Computed values

Li2HgI4 (space group P-42m, #111) / PBE / incompressibility: 10 GPa
Al2AsP (space group P-4m2, #115) / PBE / incompressibility: 75 GPa
germanium / PBE / incompressibility: 60 GPa [experiment: bulk modulus = 77 GPa (experimental reference value)]
Sc3AlIn2N6 (space group C2/m, #12) / PET-OMat-S (machine-learned potential) / incompressibility: 184 GPa
GeSi3C3Sn (space group P3m1) / PBE / incompressibility: 128 GPa
In3Ga2Al3PN7 (space group Cm, #8) / PET-OMat-S (machine-learned potential) / incompressibility: 131 GPa
Si4GeC3 (space group P-43m, #215) / PBEsol / incompressibility: 158 GPa
InGaP2 (space group Cm) / r2SCAN / incompressibility: 77 GPa
W2MoCrN4 (space group P-3m1) / PET-OMAD-S (machine-learned potential) / incompressibility: 356 GPa
HfMoN2 (space group P-6, #174) / MACE-MPA-0 (machine-learned potential) / incompressibility: 249 GPa
CsBiO3 (space group Pm-3m, #221) / PBEsol / incompressibility: 88 GPa
thorium germanate (space group I4_1/amd, #141) / PBEsol / incompressibility: 166 GPa [experiment: bulk modulus = 186 GPa (zircon)]
Sc2YInO6 (space group R3, #146) / MACE-MPA-0+D3(BJ) (machine-learned potential) / incompressibility: 160 GPa
quaternary Heusler RuFeCoSi / MACE-MPA-0 (machine-learned potential) / incompressibility: 241 GPa
Cs2NaAgF6 (space group I4/mmm, #139) / PET-MAD-S 1.6 (machine-learned potential) / incompressibility: 35 GPa
mercury telluride (space group F-43m, #216) / PBEsol / incompressibility: 42 GPa [experiment: bulk modulus = 43 GPa (zincblende)]
SiC7 (space group P-43m) / MACE-MPA-0 (machine-learned potential) / incompressibility: 268 GPa
Hg4TeSO8 (space group P2, #3) / MACE-MPA-0+D3(BJ) (machine-learned potential) / incompressibility: 37 GPa
TaNbRu2 (space group P4/mmm, #123) / PET-MAD-S 1.6 (machine-learned potential) / incompressibility: 194 GPa
Tl3Al3Se5Te (space group Cm, #8) / SevenNet-0+D3(BJ) (machine-learned potential) / incompressibility: 29 GPa
AuCuSn2 (space group P-3m1, #164) / SevenNet-0 (machine-learned potential) / incompressibility: 75 GPa
InAlPSb (space group P3m1, #156) / PET-OMat-S (machine-learned potential) / incompressibility: 48 GPa
HfNbAl6 (space group C2/m, #12) / PET-MAD-S 1.6 (machine-learned potential) / incompressibility: 116 GPa
NbMoWS6 (space group P1, #1) / GFN1-xTB (tight binding) / incompressibility: 52 GPa
MoWIr2O8 (space group P-1) / PET-OMat-S (machine-learned potential) / incompressibility: 229 GPa
SrBiSbO6 (space group P312, #149) / SevenNet-l3i5 (machine-learned potential) / incompressibility: 78 GPa
SnSi2Ge3 (space group Cmc2_1, #36) / r2SCAN / incompressibility: 74 GPa
InGaNAs (space group P3m1, #156) / MACE-MPA-0 (machine-learned potential) / incompressibility: 72 GPa
Pt2GeSi (space group Pmn21) / PET-OMAD-S (machine-learned potential) / incompressibility: 175 GPa
Mg2In4SbAs (space group Cc) / PET-OMat-S (machine-learned potential) / incompressibility: 28 GPa
In2TeSe (space group P4/mmm, #123) / SevenNet-0 (machine-learned potential) / incompressibility: 43 GPa
Bi2SeSI2 (space group Pmc21) / PET-MAD-S 1.6 (machine-learned potential) / incompressibility: 13 GPa